We ran HSE on O on P's site next to interstitial H in zinc-blende GaP (F-43m) (charge +1, spin 1/2, about Cs symmetry, nucleus: P with 4 Ga at 2.33 to 2.36 Å, 2.33 Å from the atom with the most spin, mean of 2 alike) (remark: this charge is never the stable one; the isotropic part lacks core polarization) and found that its ³¹P Fermi contact hyperfine constant is 46.6 MHz and its anisotropic part of the ³¹P hyperfine tensor, (A∥ − a_iso)/2 is 15.2 MHz.
When B on Si's site with added H near the interface of pseudomorphic Si0.75Ge0.25 on Si(001) (3.4 Å deep in Si, measured from interface 1) is calculated with r²SCAN (remark: one site in one model; not checked against measurements), the binding energy relative to an isolated H atom (positive if bound) with the Fermi level at the valence band maximum of Si₀.₇₅Ge₀.₂₅ is 1.88 eV, the binding energy with respect to free atomic hydrogen for a mid-gap Fermi level in Si₀.₇₅Ge₀.₂₅ (positive means favourable) is 1.60 eV and the BE w.r.t. free H atom (positive = bound, EF at Si₀.₇₅Ge₀.₂₅ CB edge) is 1.31 eV.
We ran DD-r2SCAN on a V_O-Y_Hf pair in HfO₂ (#29) (ground-state configuration in each charge state) (remark: not checked against measurements) and found that its lowest eigenvalue of the elastic dipole tensor in charge state -1, with the Fermi level at the VBM (positive for lattice expansion) is 4.6 eV, its elastic dipole tensor, middle principal component, q = -1, EF at VBM, positive if the defect expands the lattice is 7.1 eV and its largest principal elastic dipole component, q = -1, Fermi level referenced to and set at the VBM (positive sign for lattice dilation) is 11.0 eV.
We ran r2SCAN ΔSCF on r2SCAN+rVV10 geometries on a Co atom (bonded to 7 C, and to Zr of the surface) of intact adsorbed CoCp(CO)2 on clean monoclinic ZrO₂(-111) slab (adsorbed at a surface density of 0.75 × 10¹⁴ per cm²) (remark: not checked against measurements; less sure for a transition metal in a compound) and found that its initial-state part of the Co 2p3/2 shift (relative to Co bonded to 7 C in gaseous CoCp(CO)2) is 0.14 eV.
When the point defect Si_Ga in GaInO₄Zn (#160) (ordered model, q = +1, n_def = 1×10²⁰ cm⁻³, without phonon-carrier scattering) is calculated with HSE06 (partly with r2SCAN force constants) + T-matrix and Boltzmann transport (remark: the same calculation in r2SCAN missed its lab check on dopants that give free carriers; the defect's scattering is probably a little low; the real, disordered material conducts heat much less well), the phonon thermal conductivity parallel to the c-axis at T = 300 K is 17.2 W/(m·K).
We ran r2SCAN+rVV10 on rescaled PBEsol geometries on the solute Pb on the (111) surface of Cu (Fm-3m) (unreconstructed, with the B step (close-packed, with a triangular microfacet), on the vicinal (332) surface with terraces 11.7 Å wide, one Pb per 7.6 Å of step, relative to Pb in place of a top-layer Cu atom in the terrace's middle) (remark: not checked against measurements; sensitive to the k-mesh) and found that its site energy E_site of an impurity substituting for a host Cu atom in the step-edge row is -0.38 eV, its relative energy of the solute on a first-layer Cu lattice site at the base of the step is 1.44 eV, its energy of the adatom site at the step, with the extra Cu atom at its bulk chemical potential is -0.20 eV and its relative energy of the adatom-on-terrace configuration (additional Cu atom taken at the bulk energy per atom) is 0.37 eV.
We ran r2SCAN+rVV10 on the etch step F2(g) → F (on a further I) + F (on a further I), with none of the surface's bonds parted, and I-I formed (the first reaction of F2 near the Ge-Ge dimer bond of (*Ge)2(*GeI)GeI) on I-terminated Ge(100)-(2×1) (one I per dimer atom) (1.28 nm² surface cell) and found that its change in outward dipole moment per cell from the initial surface to the adsorbed products is -0.39 e Å.
We ran r2SCAN+rVV10 on a wurtzite-phase ZnO (0001) layer between two grounded V-terminated VN (111) contacts (8 cation planes thick, rock-salt VN strained to fit the film, single domain, planes counted from the interface that the polarization points away from) (remark: not checked against measurements; an electrode reconstructed; an interface reacted) and found that its average cation Bader charge in cation layer 1 is 0.72 e, its average cation Bader charge in cation layer 2 is 1.24 e, its average cation Bader charge in cation layer 3 is 1.26 e, its average cation Bader charge in cation layer 4 is 1.26 e, its average cation Bader charge in cation layer 5 is 1.26 e and its average cation Bader charge in cation layer 6 is 1.27 e.
When the reaction Zr(CF3COO)2* + 2 F* → ZrF2(CF3COO)2(g) at the added Zr atom (originally bonded to 6 F) on β-ZrF₄(100) with one extra ZrF₄ unit (1.54 nm² surface cell) is calculated with r2SCAN+rVV10 (remark: not checked against measurements), the energy change on desorption of the etch product is 3.48 eV.
We ran r²SCAN on an Oᵢ-Cᵢ pair in 4H-CSi (net spin moment: 0 μB for charge +2, 1 μB for charge +1) (remark: such values missed their lab check) and found that its PL band width W(0 K) for electron capture by the +2 state is 0.42 eV.
We ran HSE on interstitial H near the interface of Al2O3 on cation-terminated In0.5Ga0.5As(001) (0.6 Å into the amorphous Al2O3 from interface 1, the upper cation-terminated (001) face of In0.5Ga0.5As against Al2O3, bonded to 1 O at charge +1, bonded to 1 O at charge -1) (remark: one site in one model; includes a wider rearrangement of the stack; the H stays a proton, with its electrons on the stack's own atoms; not converged with the cell's size; this method missed its lab check) and found that its effective Hubbard correlation energy U of the defect at charge 0 is -1.02 eV.
We ran DD-PBE0 on HSE06 geometries on a La_Hf-La_Hf pair in HfO₄Si (#141) (charge -1, spin 1/2, about C2h symmetry, nucleus: Si with 4 O at 1.60 to 1.61 Å, 1.61 Å from the atom with the most spin, mean of 2 alike) (remark: the isotropic part lacks core polarization) and found that its isotropic hyperfine constant a(²⁹Si) is 15.4 MHz and its ²⁹Si anisotropic HFCC A_aniso (A∥ = A_iso + 2A_aniso) is -0.47 MHz.
We ran optB88-vdW on rev-vdW-DF2 geometries on an ordered monolayer of the thiol C4H10S (R-SH → RS* + ½ H2, R = butyl) on unpassivated tetragonal W₂N(001) slab with the β-Mo₂N structure (5.46 molecules/nm², 1 per cell) (remark: this kind of calculation missed its lab check; such changes were mostly too negative; noisy by about 0.05 eV) and found that its work function change upon coating is -0.86 eV.
When gaseous BMe2(NMe3) (name: dimethyl(trimethylamine)boron) is calculated with G0W0@ωB97X-D3(BJ)//ωB97X-D3(BJ) (remark: not checked against measurements), the ionization energy of occupied level 7, counted from the highest, degenerate levels grouped is 13.3 eV, the ionization energy of occupied level 8, counted from the highest, degenerate levels grouped is 13.8 eV, the ionization energy of occupied level 9, counted from the highest, degenerate levels grouped is 14.1 eV, the ionization energy of occupied level 10, counted from the highest, degenerate levels grouped is 14.3 eV, the ionization energy of occupied level 11, counted from the highest, degenerate levels grouped is 15.1 eV and the ionization energy of occupied level 12, counted from the highest, degenerate levels grouped is 16.9 eV.
We ran r²SCAN on Ni_i in amorphous Zn₂SiO₄ (ground-state site in each structural model, averaged over models) (remark: not checked against measurements; a learned potential made the glass; inside a band) and found that its (3+/2+) CTL above the VBM is -0.05 eV.
We ran r2SCAN + T-matrix and Boltzmann transport on the point defect Sn_Se in SeZn (charge-neutral, N↑ − N↓ = 2) (remark: this method missed its lab check; leaves out scattering by the defect's spin or reorientation; rough, as its electronic state depends on the k-points; rough, as a distortion around the defect is nearly unstable) and found that its critical defect concentration for a 10% drop in κL at 300 K is 2.8e+18 cm⁻³ and its critical defect concentration for a 50% drop in κL at 300 K is 6.9e+19 cm⁻³.
When the band of the Ge-H stretch of GeH bonded to Ge and two Si (one mode per cell) at the reacting site after the step SiHCl3(g) → SiCl3* + H* (at the two atoms of one dimer (bare Ge and bare Ge)) on clean Si(001)-2×1 (2.4 nm² cell) is calculated with GGA-PBEsol (remark: the product may have lower forms), the harmonic frequency ω is 2011 cm^-1.
We ran r2SCAN+rVV10 on an isolated SnO₂(110) slab of 2 cation planes built from the α-PbO₂-like Pbcn phase (indexed with a = 4.7 Å, b = 5.7 Å, c = 5.2 Å, no adsorbates) (remark: this method missed its lab check) and found that its surface relaxation of the metal-layer spacing d_1,2 compared with the bulk crystal (first layer outermost, mean of both surfaces) is -1.8 %.
We ran r²SCAN on a Fe_Ga-As_N pair in GaN (ground-state configuration in each charge state) (remark: not checked against measurements) and found that its (0/1-) CTL above the VBM is 2.34 eV, its linear pressure coefficient of ε(0/-1) − E_VBM is 5 meV/GPa and its pressure coefficient of EC − ε(0/-1) is 30 meV/GPa.
When Si₃H₈* → SiH₃SiHSiH₃* + H* on Br-precovered, Si-terminated Mo₃Si(110) (7.4 Br/nm²) (surface cell area 1.35 nm²) is calculated with RPBE//rev-vdW-DF2 (remark: the saddle has no imaginary mode on a rigid slab), the transition-state level on the energy profile, with the gas-phase reactant as zero is 2.52 eV.
We ran r²SCAN on Na on V's site in V2N (P-31m) (rich limits set by the pure elements or spontaneous vacancies, ignoring other compounds) (remark: not checked against measurements) and found that its Na impurity formation energy in the V-rich limit, referenced to bulk Na is 3.42 eV and its Na impurity formation energy in the N-rich limit, referenced to bulk Na is 1.77 eV.
When a Zn atom (bonded to 3 O; to 4 O without the defect; 2.31 Å from the defect) at an O vacancy holding two H (charge +2; as one H on metal and a hydroxyl; the missing O was bonded to 1 Ga and 3 Zn; nearest metals Ga at 1.7 Å, Zn at 2.1 Å, Zn at 2.3 Å, Zn at 2.9 Å and Ga at 3.4 Å) in a-GaZnO (Ga:Zn = 1:2) is calculated with HSE06 on r2SCAN geometries (remark: such values missed their lab check; a learned potential made the glass), the C_Q(⁶⁷Zn) is 47.6 MHz.
When the reaction Ru(hfac)2(CO)2* + O* → Ru(CF3C(O)CC(CF3)O)(hfac)(CO)2* + OH* on Ru(0001) precovered with 5.0 O per nm² (1.59 nm² cell, hfac: hexafluoroacetylacetonate) is calculated with optB88-vdW//rev-vdW-DF2 (remark: the same calculation in rev-vdW-DF2 missed its lab check on clean surfaces' barriers; the clean surface's cell may differ in width), the transition-state energy relative to that on the clean surface, both referenced to the gas phase is 1.25 eV.
When the (0001) surface of AlN, three quarters of its topmost aluminum atoms capped by OH and the remainder by H₂O, following adsorption of 8.0 HCl per square nanometer (1.00 nm² surface cell) is calculated with r2SCAN+rVV10 (remark: a rebuilt layer, which a real surface needn't reach; the polar slab has an unscreened field; the starting surface has a lower form), the change in the vacuum level from the unmodified surface, with potentials aligned deep in the slab is 1.52 eV.
We ran r2SCAN+rVV10//rev-vdW-DF2 on Ir(cod)* + O* → Ir(cyclo[CCH₂CH₂CHCHCH₂CH₂CH])* + OH* on Ir(100) (cod: 1,5-cyclooctadiene) (remark: this method puts whole depositions too far uphill) and found that its reaction energy at infinite separation of the adsorbed species is -0.47 eV.
When the gas-phase protolysis Pt(CH3)3Cp + CH3OH → Pt(CH3O)(CH3)3 + CpH is calculated with transition-state theory with Eckart tunneling on PW6B95-D3(BJ)//ωB97X-D3(BJ) (remark: the same calculation in ωB97M-V missed its lab check on rates), the log10 of the bimolecular rate constant in cm³/(molecule·s) at 100 °C (high-pressure limit) is -29.3, the log10 of the bimolecular rate constant in cm³/(molecule·s) at 200 °C (high-pressure limit) is -26.0, the log10 of the bimolecular rate constant in cm³/(molecule·s) at 300 °C (high-pressure limit) is -24.1 and the log10 of the bimolecular rate constant in cm³/(molecule·s) at 400 °C (high-pressure limit) is -22.7.
We ran B3LYP-D4/C-PCM on the first transition state in the aqueous acid hydrolysis of the Al-P bond of AlCl₂(H₂O)-PH₂ (a cluster model of AlP) with H₃O⁺ (3 further explicit waters, etchant at 1 mol/L, hydrolysis; at this point: H transfer) and found that its aluminum–phosphorus separation along the bond to the leaving group is 2.370 Å and its imaginary frequency magnitude is 1107 cm^-1.
When an O atom (bonded to 4 In; 2.62 Å from the defect) at an O vacancy holding one H (charge +1; as H on metal; the missing O was bonded to 4 In; nearest metals In at 2.1 Å, In at 2.1 Å, In at 2.4 Å, In at 2.5 Å and In at 3.5 Å) in amorphous form of In₂O₃ is calculated with r²SCAN (remark: not checked against measurements; a learned potential made the glass; without the cell's charged background, about 0.2 eV higher per unit of positive charge; with the core hole its sign may differ), the O 1s binding energy shift without final-state effects, relative to the O average in the defect-free film is 0.91 eV and the change in the atom's initial-state O 1s binding energy on introducing the defect is 0.32 eV.
When a Ga atom (bonded to 5 O and 1 H; to 5 O without the defect; 2.15 Å from the defect) at interstitial H (charge -1; as H on metal; nearest metals Ga at 1.5 Å, Ga at 2.2 Å, Ga at 2.7 Å, Ga at 2.8 Å and Ga at 2.9 Å) in amorphous form of Ga₂O₃ is calculated with r²SCAN (remark: such values missed their lab check; a learned potential made the glass; usually not the lowest form at this charge), the gallium-71 quadrupolar coupling C_Q is -12.2 MHz and the electric-field-gradient (EFG) asymmetry η is 0.60.
We ran HSE06 on r2SCAN geometries on a Zn atom (neighbours O at 1.86, 1.88 and 1.93 Å; nearest metal Zn at 2.86 Å; 2.34 Å from the defect) at an O vacancy (charge +2; the missing O was bonded to 2 In and 2 Zn; nearest metals Zn at 2.1 Å, Zn at 2.3 Å, In at 2.4 Å, In at 2.4 Å and Zn at 2.8 Å) in amorphous In-Zn oxide (In:Zn = 1:2) (remark: such values missed their lab check; a learned potential made the glass; includes a lasting rearrangement of the glass) and found that its C_Q(⁶⁷Zn) is 52.6 MHz and its electric-field-gradient (EFG) asymmetry η is 0.44.
When a primary knock-on boron atom in BN (#216) (74 eV PKA bonded to 4 N, 184-atom supercell, 0 K, recoil along [0.34 0.92 -1], 49° from the direction to a bonded neighbor, impact parameter 0.6 Å relative to the B atom 2.5 Å ahead, single trajectory) is calculated with r2SCAN molecular dynamics, the E_kin of the PKA at 2.17 fs is 67.30 eV, the E_kin of the PKA at 3.13 fs is 63.20 eV, the E_kin of the PKA at 4.45 fs is 55.56 eV, the E_kin of the PKA at 6.97 fs is 37.17 eV, the E_kin of the PKA at 10 fs is 34.94 eV and the E_kin of the PKA at 15.13 fs is 1.96 eV.
When the reaction Si-O + H2 → Si-H + H-O of one molecule with one Si-O bond in a-SiO₂ (normal density, bond-switching model) (attack at the Si of one SiO4 unit, 1.62 Å bond taken as typical, leaving O shared by 2 Si with a bridging angle of 127°) is calculated with rev-vdW-DF2 on r2SCAN+rVV10 geometries (remark: barely checked against measurements; the glass is a bond-switching model; probably about 0.2 eV too low, to judge by coupled cluster on molecules), the ETS (vs. free gas + empty glass) is 2.59 eV and the transition-state energy above the molecule's lowest state beside the bond is 2.56 eV.